First-principles data

| Compound | Space group | Case | Functional | Remark | Result |
|---|---|---|---|---|---|
| zinc-blende GaAs | F-43m | holes | HSE06 with spin–orbit coupling | - | maximum power factor divided by relaxation time at room temperature with a Seebeck coefficient magnitude of at least 100 μV/K 5.8 ×10¹⁰ W/(m K² s); maximum power factor divided by relaxation time at 600 K with a Seebeck coefficient magnitude of at least 100 μV/K 25 ×10¹⁰ W/(m K² s) |
| Ba₄RhAuZn₂ | #187 | - | PBEsol with spin–orbit coupling | - | resistivity ρ at 300 K 79.0 uOhm cm |
| defect chalcopyrite ZnAl₂Se₄ | - | - | r2SCAN meta-GGA | - | a-axis CTE at room temperature 8.9 ppm/°C; axial thermal expansivity (1/b)(db/dT) at room temperature 8.9 ppm/°C; coefficient of thermal expansion (CTE) in the c direction at room temperature 6.3 ppm/°C |
| Sr₃In₅ | #63 | - | r2SCAN with spin–orbit coupling | The undoped crystal's own electrons and holes change the coefficient by 10 μV/K or more up to 10²¹ per cm³ at 300 K, up to 10²¹ at 600 K and up to 10²¹ at 900 K, and the second set's often at heavier doping and lower temperature too. Those values hang on the overlap, and on giving electrons and holes the same relaxation time. r2SCAN can close a real gap. HSE06 gives these bands no gap | S (undoped, 300 K) 6 uV/K; S (undoped, 600 K) 13 uV/K; S (undoped, 900 K) 21 uV/K |